Calculated properties

[PBE] KFeSe2 (C2/c): maximum site-projected spin moment = 3.015 μ_B; vs experiment: ordered moment 3 μB (for Fe, moment perpendicular to chain)
[HSE06] KAg2SbS4 (I-42m), Mn substituting for Ag, 1 in 8: maximum site-projected spin moment = 4.396 μ_B